With DFT-PBE, we obtain for a neutral Mo-on-Si antisite (site 2 of 3) in MoSi3C4 (P3m1) (32-atom cell) a mean outward shift of the defect site's first shell of neighbours of 0.085 Å and a largest shift of a host atom of 0.098 Å.